When S-decorated O vacancy near the interface of amorphous HfO2 on amorphous In2O3 (6.5 Å into the amorphous In2O3 from interface 1) is calculated with DFT (r2SCAN) (remark: one site in one model; shallow levels aren't counted), the stable charge across the gap of amorphous In2O3 is 0.00 e.